Computed values

[harmonic transition-state theory on RPBE//rev-vdW-DF2] Al(CH3)* + H* → Al* + CH4* on the Cu(111) surface: log10 of the forward rate constant in s⁻¹ (200 °C, per site at unit coverages) = -7.2, log10 of the forward rate constant in s⁻¹ (300 °C, per site at unit coverages) = -3.7, log10 of the forward rate constant in s⁻¹ (400 °C, per site at unit coverages) = -1.2, log10 of the backward rate constant in s⁻¹ (300 °C, per site at unit coverages) = -0.8
[harmonic transition-state theory on rev-vdW-DF2] loss of one N atom from adsorbed CH3N to the Al/Rh-terminated RhAl(110) surface, leaving CH3* and N* (remark: this method missed its lab check on barriers): log10 of the forward rate constant in s⁻¹ (200 °C) = -7.0, log10 of the forward rate constant in s⁻¹ (300 °C) = -3.5, log10 of the forward rate constant in s⁻¹ (400 °C) = -1.1, log10 of the backward rate constant in s⁻¹ (300 °C, per site at unit coverages) = 2.1
[harmonic transition-state theory on r2SCAN+rVV10//rev-vdW-DF2] CHC(O)O* → CC(O)O* + H* on Mo(321) (remark: the same calculation in rev-vdW-DF2 missed its lab check on barriers): log10 of the forward rate constant in s⁻¹ (200 °C) = 9.5, log10 of the forward rate constant in s⁻¹ (300 °C) = 10.2, log10 of the forward rate constant in s⁻¹ (400 °C) = 10.7, log10 of the backward rate constant in s⁻¹ (300 °C, per site at unit coverages) = 3.8
[harmonic transition-state theory on rev-vdW-DF2] reaction Ir(C2H4)2(Cp)* + O* → Ir(cyclo[CCHCHCHCH])(C2H4)2* + OH* on Ir(211) (remark: this method missed its lab check on barriers): log10 of the forward rate constant in s⁻¹ (200 °C, per site at unit coverages) = 3.5, log10 of the forward rate constant in s⁻¹ (300 °C, per site at unit coverages) = 5.3, log10 of the forward rate constant in s⁻¹ (400 °C, per site at unit coverages) = 6.6, log10 of the backward rate constant in s⁻¹ (300 °C, per site at unit coverages) = -11.4
[harmonic transition-state theory on optB88-vdW//rev-vdW-DF2] the reaction Al(CH3)3* → Al(CH3)2* + CH3* on Al-terminated θ-CuAl2(001) precovered with 2.2 dmap per nm², 1.83 nm² cell, dmap: 1-dimethylamino-2-propoxide (remark: the same calculation in rev-vdW-DF2 missed its lab check on clean surfaces' barriers; the surface itself rearranges; the layer rearranges into a higher form than its reference, and a lower one may exist; getting through the layer probably has a higher barrier; may be too fast, as any rise to the separated fragments isn't counted): log10 of the forward rate constant in s⁻¹ (200 °C) = 1.2, log10 of the forward rate constant in s⁻¹ (300 °C) = 3.2, log10 of the forward rate constant in s⁻¹ (400 °C) = 4.5, log10 of the reaction probability per collision from the gas (300 °C, if the layer doesn't block it) = -4.4
[harmonic transition-state theory on RPBE//rev-vdW-DF2] SiHCl* → SiH* + Cl* on Ru(0001) (remark: the barrier may be far too high, as the path may not begin at the reactant's lowest pose): log10 of the forward rate constant in s⁻¹ (200 °C) = 6.5, log10 of the forward rate constant in s⁻¹ (300 °C) = 7.6, log10 of the forward rate constant in s⁻¹ (400 °C) = 8.3, log10 of the backward rate constant in s⁻¹ (300 °C, per site at unit coverages) = 6.9
[harmonic transition-state theory on rev-vdW-DF2] the reaction CH3NH2* → CH3NH* + H* on N/Ti-terminated TiN(100) (remark: this method missed its lab check on barriers): log10 of the forward rate constant in s⁻¹ (200 °C) = 2.9, log10 of the forward rate constant in s⁻¹ (300 °C) = 4.6, log10 of the forward rate constant in s⁻¹ (400 °C) = 5.9, log10 of the backward rate constant in s⁻¹ (300 °C, per site at unit coverages) = 9.0, log10 of the reaction probability per collision from the gas (300 °C) = -3.7
[harmonic transition-state theory on RPBE//rev-vdW-DF2] loss of one H atom from adsorbed CH2C(N)NH to the Ni/Si-terminated NiSi(111) surface, leaving CH2C(N)N* and H* (remark: the surface itself rearranges): log10 of the forward rate constant in s⁻¹ (200 °C) = -1.1, log10 of the forward rate constant in s⁻¹ (300 °C) = 1.4, log10 of the forward rate constant in s⁻¹ (400 °C) = 3.1, log10 of the backward rate constant in s⁻¹ (300 °C, per site at unit coverages) = 2.5
[harmonic transition-state theory on optB88-vdW//rev-vdW-DF2] the reaction CHCO* → CH* + CO* on Ni(111) (remark: the same calculation in rev-vdW-DF2 missed its lab check on barriers): log10 of the forward rate constant in s⁻¹ (200 °C) = 10.3, log10 of the forward rate constant in s⁻¹ (300 °C) = 10.9, log10 of the forward rate constant in s⁻¹ (400 °C) = 11.2, log10 of the backward rate constant in s⁻¹ (300 °C, per site at unit coverages) = 2.7
[harmonic transition-state theory on r2SCAN+rVV10//rev-vdW-DF2] H2* + I* → HI* + H* on the aluminum-terminated (110) surface of Al3Ta (remark: the same calculation in rev-vdW-DF2 missed its lab check on barriers): log10 of the forward rate constant in s⁻¹ (200 °C, per site at unit coverages) = -6.3, log10 of the forward rate constant in s⁻¹ (300 °C, per site at unit coverages) = -3.4, log10 of the forward rate constant in s⁻¹ (400 °C, per site at unit coverages) = -1.4, log10 of the backward rate constant in s⁻¹ (300 °C, per site at unit coverages) = 12.8
[harmonic transition-state theory on r2SCAN+rVV10//rev-vdW-DF2] reaction Al(acac)* → Al* + acac* on Al/Ir-terminated IrAl(110), acac: acetylacetonate (remark: the same calculation in rev-vdW-DF2 missed its lab check on barriers): log10 of the forward rate constant in s⁻¹ (200 °C) = -15.8, log10 of the forward rate constant in s⁻¹ (300 °C) = -10.9, log10 of the forward rate constant in s⁻¹ (400 °C) = -7.4, log10 of the backward rate constant in s⁻¹ (300 °C, per site at unit coverages) = 3.8
[harmonic transition-state theory on RPBE//rev-vdW-DF2] SiF2I2(ads) → SiFI2(ads) + F(ads) on Si-terminated C54-phase TiSi2(111) (remark: a lower path, on which other bonds change too, may exist; only an estimate, as no saddle converged; the reactant is unbound in this method, so this means little): log10 of the forward rate constant in s⁻¹ (200 °C) = 1.7, log10 of the forward rate constant in s⁻¹ (300 °C) = 3.7, log10 of the forward rate constant in s⁻¹ (400 °C) = 5.1